First-principles data

At the r²SCAN level, a dilute Au solute in Ti8ON7 (space group Fm-3m) (remark: it replaces N; with a chemical potential of -2.92 eV for the replaced atom) shows a ΔH_sol (elemental solute reference) of 5.34 eV. At the r²SCAN level, dilute substitutional B on the Si site (B_{Si}) in Ru5 Si3 (space group Pbam) (remark: with a chemical potential of -1.32 eV for the replaced atom) shows a ΔH_sol (elemental solute reference) of 0.03 eV. According to r²SCAN, the dilute limit of Ru doping in α-molybdenum digermanide (remark: it replaces Mo; with a chemical potential of -0.43 eV for the replaced atom) has a ΔH_sol (elemental solute reference) of -0.01 eV. According to r2SCAN+rVV10, the dilute limit of Cu doping in pyrite-type platinum dibismuthide (space group Pa-3) (remark: it replaces Pt; with a chemical potential of -0.8 eV for the replaced atom) has a ΔH_sol (elemental solute reference) of 0.61 eV. At the r²SCAN level, dilute substitutional Ba on the Y site (Ba_{Y}) in yttrium tetraboride (YB₄) (space group P4/mbm) (remark: with a chemical potential of -3.23 eV for the replaced atom) shows a ΔH_sol (elemental solute reference) of -0.23 eV. According to r²SCAN, the dilute limit of Ag doping in ThCr2Si2-type SrCo₂Si₂ (remark: it replaces Co; with a chemical potential of -0.22 eV for the replaced atom) has a ΔH_sol (elemental solute reference) of 1.43 eV. At the r²SCAN level, the dilute limit of Mn doping in Ag1 Cu4 Zr1 (space group F-43m) (remark: it replaces Ag; with a chemical potential of -0.14 eV for the replaced atom) shows a ΔH_sol (elemental solute reference) of 0.04 eV. At the r²SCAN level, a dilute Si solute in Zr6RhTe2 (space group P-62m) (remark: it replaces Te; with a chemical potential of -2.42 eV for the replaced atom) shows a ΔH_sol (elemental solute reference) of -2.41 eV.